Simulation summary

With DFT (PBE), we obtain for Si4GeC3 (P-43m) (+2% uniaxial strain along [111]) (remark: doubtful) a mean density of states in a window of roughly ±0.2 eV centred on EF of 0.105 states/eV per atom.

Calculations on perovskite-type YRh3B (Pm-3m, no. 221) ((110) in-plane biaxial strain of +3%) with DFT (PBE) yield a mean density of states in a window of roughly ±0.2 eV centred on EF of 0.760 states/eV per atom, a strain energy per atom of 24.41 meV per atom and an average in-plane stress (σxx + σyy)/2 (tensile > 0) of 8.381 GPa.

With DFT (PBE), we obtain for HfWS4 (Cmmm, no. 65) (under 1 GPa) a mean density of states in a window of roughly ±0.2 eV centred on EF of 0.711 states/eV per atom.

With DFT (PBE), we obtain for PbGePBi (R3m, no. 160) (at the lattice parameters of PbSnPBi) a mean density of states in a window of roughly ±0.2 eV centred on EF of 0.389 states/eV per atom and a mean Fermi velocity ⟨vF⟩ of 6.806 10⁵ m/s.

Calculations on NiAs-type ZrTe with DFT (PBEsol) yield a mean density of states in a window of roughly ±0.2 eV centred on EF of 0.317 states/eV per atom and a relative total energy (Pnma phase taken as zero) of 8.05 meV per atom.

With DFT-LDA, we obtain for FeNiS4 (P2/m) (+0.5% uniaxial strain along [100]) a mean density of states in a window of roughly ±0.2 eV centred on EF of 0.554 states/eV per atom, a strain energy per atom of 0.190 meV per atom and a uniaxial stress σ (positive in tension) of 1.041 GPa.

Calculations on Rb2AuInI6 (Fm-3m, no. 225) with WC yield a mean density of states in a window of roughly ±0.2 eV centred on EF of 0.224 states/eV per atom.

With DFT (PBE), we obtain for CuS (P42/mmc, no. 131) a mean density of states in a window of roughly ±0.2 eV centred on EF of 0.398 states/eV per atom and a mean Fermi velocity ⟨vF⟩ of 6.140 10⁵ m/s.